PET-MAD-S 1.6 (machine-learned potential) predicts that TlGaAlP3 in Imm2 has a V/N of 22.6 Å^3/atom.
r²SCAN predicts that a freestanding sheet of Ge2BiSb3Te8 (both in-plane lattice constants changed by +0.75%) (remark: doubtful) has an E_vac − E_VBM of 4.72 eV.
B3LYP gives K2PbSnBr6 in No. 123 (at a pressure of 0.5 GPa) a calculated lowest direct bandgap of 1.763 eV.
GFN1-xTB (tight binding) gives 4H-SiC (P63mc configuration 2 prior to optimization) an energy per atom referenced to the P3m1 structure of 3.31 meV per atom.
GGA-PBE gives MnFeCo6 in No. 123 a D(E) averaged from about 0.2 eV below to about 0.2 eV above E_F of 1.415 states/eV per atom, a spin polarization P close to the Fermi level of -21.76 % and a largest atomic spin magnetic moment of 2.539 μ_B.
PET-OMat-S (machine-learned potential) gives FeCo3Pt2 in P3m1 a single-crystal elastic constant C44 of 34.18 GPa, a Poisson's ratio (Voigt–Reuss–Hill average) of 0.352, a longitudinal wave velocity of the polycrystalline aggregate of 4.605 km/s, a polycrystalline shear wave velocity of 2.199 km/s and a Debye temperature from elastic wave velocities of 314.6 K.
HSE06 predicts that NaNbSeS in No. 187 (uniaxially strained by -0.75% along [0001]) (remark: doubtful: the step to a band edge, which was taken from another method's bands, may not hold here) has a calculated bandgap of 1.11 eV.
PBE+D4 gives Sb2Se2Te in R-3m (+2% biaxial strain in the (0001) plane) (remark: doubtful: the gap is so narrow that the bands may be crossed or inverted) a calculated bandgap of 0.02 eV.
GGA-PBEsol predicts that TiGe in No. 194 has a density of 4.798 g/cc, a mean nearest-neighbour distance of 2.501 Å, a unit cell dimension a of 4.388 Å, a c-axis length of 5.002 Å and a mean Ti-site bond distance (CN = 4) of 2.517 Å. As measured, TiGe (orthorhombic, Pmm2) has a density of 5.86 g/cm³.
GGA-PBEsol gives TiAl3-type Pd3In (I4/mmm configuration 2 prior to optimization) a compression modulus of 173 GPa.
GGA-PBE predicts that FePb2TaO6 in No. 225 (remark: not the ground state; doubtful: the gap is so narrow that the bands may be inverted) has a harmonic average of the effective mass of holes over crystal directions of 0.697 m₀.
MACE-MPA-0 (machine-learned potential) gives AuAg2PdIn in R3m (-3.6% biaxial strain in the (0001) plane, other dimensions held) a total energy per atom referenced to zero strain of 29.85 meV per atom and a mean in-plane stress σ_∥ (positive = tensile) of -8.114 GPa.
MACE-MPA-0+D3(BJ) (machine-learned potential) predicts that InGaS2 in No. 160 ((0001)-plane biaxial strain: +2%, cell clamped out of plane) has a total energy per atom referenced to zero strain of 6.213 meV per atom and a mean in-plane stress σ_∥ (positive = tensile) of 1.949 GPa.
BLYP predicts that Ga2Al3Sb5 in No. 160 has an enthalpy of formation of -0.35 eV per atom.
optB88-vdW predicts that InGa3As4 in No. 160 (keeping the InGa3Sb4 lattice) has a calculated bandgap of 0.00 eV. Measurements on In0.25Ga0.75As (alloy, F-43m) find a band gap of 1.18 eV (film, strained on GaAs, optical measurement).
GLLB-SC predicts that Ga3P2As in No. 156 (strained +3% in shear between [11-20] and [0001]) has a calculated bandgap of 1.90 eV.